Calculated properties

Q: What does r2SCAN meta-GGA give for vacancy-mediated migration of Cu in cubic W (Im3̄m) (on W's site, paired with a vacancy of W) (remark: this method missed its lab check on differences between solutes)?
A: The Q with thermal equilibrium vacancies is 5.30 eV and the diffusion activation energy at constant vacancy concentration is 1.69 eV.

Q: What does r2SCAN meta-GGA give for vacancy-mediated migration of Mo in cubic NiAl (Pm3̄m) (on Al's site, paired with a vacancy of Al, rich limits set by the pure elements or spontaneous vacancies, ignoring other compounds) (remark: this method missed its lab check; diffusion in real samples may be far faster)?
A: The diffusion activation energy at the equilibrium vacancy concentration under Ni-rich conditions is 2.87 eV and the diffusion activation energy at the equilibrium vacancy concentration under Al-rich conditions is 3.93 eV.

Task: estimate the RPBE on r2SCAN geometries result for vacancy-mediated migration of Cu in cubic TiC (Fm3̄m) (on Ti's site, paired with a vacancy of Ti, rich limits set by the pure elements or spontaneous vacancies, ignoring other compounds) (remark: the same calculation in r2SCAN missed its lab check; a lower path may be missing; diffusion in real samples may be far faster).
Answer: diffusion activation energy at the equilibrium vacancy concentration under Ti-rich conditions 6.01 eV and diffusion activation energy at the equilibrium vacancy concentration under C-rich conditions 5.51 eV

Task: estimate the optB86b-vdW on r2SCAN geometries result for vacancy-mediated migration of Co in cubic TiN (Fm3̄m) (on N's site, paired with a vacancy of N, rich limits set by the pure elements or spontaneous vacancies, ignoring other compounds) (remark: the same calculation in r2SCAN missed its lab check; diffusion in real samples may be far faster).
Answer: diffusion activation energy at the equilibrium vacancy concentration under Ti-rich conditions 2.58 eV and diffusion activation energy at the equilibrium vacancy concentration under N-rich conditions 5.10 eV